Mo4Se7S, 2D sheet, in-plane ε_xx = ε_yy = +2% / DFT (PBEsol) / directional harmonic mean hole mass ⟨1/m_h*⟩⁻¹ 0.585 m₀ / strain energy per atom 9.946 meV per atom / mean in-plane 2D stress (positive = tensile) 2.676 N/m
Lu2YAlO6 (I4/m) / DFT (PBE) (remark: doubtful) / directional harmonic mean hole mass ⟨1/m_h*⟩⁻¹ 1.826 m₀
Sn3S2Se (C2/m), under uniaxial strain of +2% in the [001] direction / rSCAN / directional harmonic mean hole mass ⟨1/m_h*⟩⁻¹ 0.130 m₀
magnesium cadmium zinc telluride Mg2CdZn2Te5 (Imm2) / r2SCAN meta-GGA / directional harmonic mean hole mass ⟨1/m_h*⟩⁻¹ 0.381 m₀
tin lead hafnium oxide SnPbHf2O6 (Amm2) / DFT (PBE) / directional harmonic mean hole mass ⟨1/m_h*⟩⁻¹ 0.567 m₀
Sn3GeSe4 (Pm), ε_biax = -0.5% in the (001) plane / optB88-vdW / directional harmonic mean hole mass ⟨1/m_h*⟩⁻¹ 0.313 m₀ / strain energy per atom 0.384 meV per atom / avg. in-plane stress (+ = tension) -0.435 GPa
Ti2Si3C5 (R3m) / r2SCAN meta-GGA / directional harmonic mean hole mass ⟨1/m_h*⟩⁻¹ 0.600 m₀
tungsten molybdenum telluride WMoTe4 (P-6m2), ε_biax = +1.5% in the (0001) plane / WC / directional harmonic mean hole mass ⟨1/m_h*⟩⁻¹ 1.211 m₀
Lu4AlNbO10 (Cc), -3.6% biaxial strain in the (100) plane / DFT (PBE) (remark: doubtful) / directional harmonic mean hole mass ⟨1/m_h*⟩⁻¹ 4.647 m₀
bismuth aluminum oxide BiAlO3 (R3m) / DFT (PBEsol) / directional harmonic mean hole mass ⟨1/m_h*⟩⁻¹ 1.367 m₀
InGa2Al2P5 (Imm2) / revTPSS / directional harmonic mean hole mass ⟨1/m_h*⟩⁻¹ 0.278 m₀
sodium lanthanum zirconium oxide NaLaZr2O6 (P4/mmm), under 4 GPa / r2SCAN meta-GGA (remark: doubtful) / directional harmonic mean hole mass ⟨1/m_h*⟩⁻¹ 1.436 m₀
MoWSe2Te2 (P3m1), +2.25% biaxial strain parallel to (0001), zero out-of-plane strain / DFT-LDA / directional harmonic mean hole mass ⟨1/m_h*⟩⁻¹ 0.917 m₀
BaSrHf2O6 (P4/mmm), +2% uniaxial strain along [001] / AM05 (remark: doubtful) / directional harmonic mean hole mass ⟨1/m_h*⟩⁻¹ 1.226 m₀
lithium tantalum niobium oxide Li2TaNbO6 (R-3), ε_biax = +2% in the (0001) plane / DFT (PBE) / directional harmonic mean hole mass ⟨1/m_h*⟩⁻¹ 1.951 m₀ / strain energy per atom 5.791 meV per atom / avg. in-plane stress (+ = tension) 4.556 GPa
Sc3B4N7 (Cm), at 2 GPa / r2SCAN+rVV10 / directional harmonic mean hole mass ⟨1/m_h*⟩⁻¹ 0.978 m₀
lithium indium tungstate (LiInW2O8) (P2) / r2SCAN meta-GGA (remark: doubtful) / directional harmonic mean hole mass ⟨1/m_h*⟩⁻¹ 2.683 m₀
ZrWO5 (Pm), +2% biaxial strain in the (001) plane, other dimensions held / rev-vdW-DF2 / directional harmonic mean hole mass ⟨1/m_h*⟩⁻¹ 1.950 m₀ / strain energy per atom 11.87 meV per atom / avg. in-plane stress (+ = tension) 6.716 GPa
barium zirconium titanium oxide Ba2ZrTiO6 (Fm-3m), under uniaxial strain of +0.5% in the [110] direction / r2SCAN meta-GGA (remark: doubtful) / directional harmonic mean hole mass ⟨1/m_h*⟩⁻¹ 1.244 m₀
GeHf5N8 (Pm) / DFT (PBE) (remark: doubtful) / directional harmonic mean hole mass ⟨1/m_h*⟩⁻¹ 1.630 m₀
SnSiO4 (Pmn21), +0.5% biaxial strain in the (001) plane / PBE+D3 / directional harmonic mean hole mass ⟨1/m_h*⟩⁻¹ 1.696 m₀
Sr3Si2Sb4 (C2/c) / r2SCAN meta-GGA / directional harmonic mean hole mass ⟨1/m_h*⟩⁻¹ 0.327 m₀
InAlB2N4 (R3m) / LAK / directional harmonic mean hole mass ⟨1/m_h*⟩⁻¹ 0.850 m₀
SnGeO4 (Pnc2) / revTPSS / directional harmonic mean hole mass ⟨1/m_h*⟩⁻¹ 2.011 m₀
TiF2Cl2 (Cmmm), ε_biax = +1% in the (010) plane / r2SCAN+D3(BJ) (remark: doubtful) / directional harmonic mean hole mass ⟨1/m_h*⟩⁻¹ 1.536 m₀
Bi2Sb2Se3STe2 (R3m) / PBE+D3(BJ) / directional harmonic mean hole mass ⟨1/m_h*⟩⁻¹ 0.146 m₀ / total energy with respect to the Pm-ordered phase -1.636 meV per atom
B4PSb3 (Amm2) / DFT (PBE) / directional harmonic mean hole mass ⟨1/m_h*⟩⁻¹ 0.224 m₀
β-Ge3N4 (P63/m), +1% biaxial strain in the (0001) plane / r2SCAN+D3(BJ) (remark: doubtful) / directional harmonic mean hole mass ⟨1/m_h*⟩⁻¹ 3.804 m₀
Cd2As3I (C2/c), ε_biax = +4.5% in the (001) plane / DFT (PBE) / directional harmonic mean hole mass ⟨1/m_h*⟩⁻¹ 0.424 m₀
MgZn3O4 (P3m1), -1.2% biaxial strain in the (0001) plane / DFT (PBEsol) / directional harmonic mean hole mass ⟨1/m_h*⟩⁻¹ 0.774 m₀ / strain energy per atom 2.453 meV per atom / avg. in-plane stress (+ = tension) -2.610 GPa
Ga4TeSe2S, 2D sheet / r2SCAN meta-GGA / directional harmonic mean hole mass ⟨1/m_h*⟩⁻¹ 0.227 m₀
SnHgSe2, sheet / DFT-LDA / directional harmonic mean hole mass ⟨1/m_h*⟩⁻¹ 0.697 m₀